Task: estimate the DFT (r2SCAN) result for the Mg-Au-Ga compound Mg6AuGa2 in P-62m.
Answer: share of sunlight that a flat surface absorbs 24 %, plasmonic quality −ε1/ε2 at 300 nm 2.25, reflectance at 300 nm 78 %, transmittance of daylight through a film 10 nm thick 16 %, contrast of the reflectance between polarisations at 300 nm 1 points and ratio of the second-greatest to the greatest of the three principal plasma energies 0.77

Task: estimate the DFT (r2SCAN) result for the Mg-Cd-Pb compound MgCdPb in P4mm.
Answer: share of sunlight that a flat surface absorbs 17 %, plasmonic quality −ε1/ε2 at 532 nm 1.64, reflectance at 532 nm 82 %, transmittance of daylight through a film 10 nm thick 15 %, contrast of the reflectance between polarisations at 532 nm 1 points and ratio of the second-greatest to the greatest of the three principal plasma energies 1

Task: estimate the r²SCAN+rVV10 result for thallium hafnium nitride (TlHf2N3) in R-3m.
Answer: share of sunlight that a flat surface absorbs 65 %, plasmonic quality −ε1/ε2 at 633 nm 0.00 and reflectance at 633 nm 21 %

Task: estimate the DFT (r2SCAN) result for YNiBN in P4/nmm.
Answer: share of sunlight that a flat surface absorbs 52 %, plasmonic quality −ε1/ε2 at 532 nm 0.00, reflectance at 532 nm 36 %, transmittance of daylight through a film 10 nm thick 46 %, contrast of the reflectance between polarisations at 532 nm 8 points and ratio of the second-greatest to the greatest of the three principal plasma energies 0.99

Task: estimate the r²SCAN+rVV10 result for the Pt-Tl-Bi compound PtTl2Bi2 in P4bm.
Answer: share of sunlight that a flat surface absorbs 35 % and mean absorption of a small sphere in water from 400 to 700 nm 13.3 μm² per μm³

Task: estimate the DFT (r2SCAN) result for calcium tantalum nitride (CaTaN2) in P6_3/mmc.
Answer: share of sunlight that a flat surface absorbs 61 % and transmittance of daylight through a film 200 nm thick 9 %

Task: estimate the DFT (r2SCAN) result for calcium yttrium cobalt boride (CaYCo4B4) in P4/mmm.
Answer: share of sunlight that a flat surface absorbs 51 %, plasmonic quality −ε1/ε2 at 633 nm 0.00, reflectance at 633 nm 43 %, contrast of the reflectance between polarisations at 633 nm 16 points and ratio of the second-greatest to the greatest of the three principal plasma energies 1

Task: estimate the DFT (r2SCAN) result for thorium iridium boride (ThIr3B2) in P6/mmm.
Answer: share of sunlight that a flat surface absorbs 43 %, plasmonic quality −ε1/ε2 at 633 nm 0.00, reflectance at 633 nm 57 %, transmittance of daylight through a film 10 nm thick 25 %, contrast of the reflectance between polarisations at 633 nm 28 points and mean ε2 of the transitions between bands from 800 to 2500 nm 23.9

Q: What does r²SCAN+rVV10 give for BiSb in Fm-3m?
A: The share of sunlight that a flat surface absorbs is 4 %, the plasmonic quality −ε1/ε2 at 532 nm is 12.20, the reflectance at 532 nm is 97 % and the transmittance of daylight through a film 10 nm thick is 23 %.

Q: What does DFT (r2SCAN) give for Na2Li3Hg3 in P63/mcm?
A: The share of sunlight that a flat surface absorbs is 21 %, the plasmonic quality −ε1/ε2 at 633 nm is 1.94, the reflectance at 633 nm is 81 %, the transmittance of daylight through a film 10 nm thick is 41 %, the contrast of the reflectance between polarisations at 633 nm is 7 points and the ratio of the second-greatest to the greatest of the three principal plasma energies is 0.78.

Task: estimate the r²SCAN+rVV10 result for platinum cadmium arsenide (Pt5CdAs) in P4/mmm.
Answer: share of sunlight that a flat surface absorbs 36 %, plasmonic quality −ε1/ε2 at 633 nm 0.20, reflectance at 633 nm 66 %, transmittance of daylight through a film 10 nm thick 15 %, contrast of the reflectance between polarisations at 633 nm 6 points and mean ε2 of the transitions between bands from 800 to 2500 nm 42.4

Task: estimate the r²SCAN+rVV10 result for rubidium thorium selenide (RbTh2Se6) in Immm.
Answer: share of sunlight that a flat surface absorbs 64 %, plasmonic quality −ε1/ε2 at 633 nm 0.00 and reflectance at 633 nm 33 %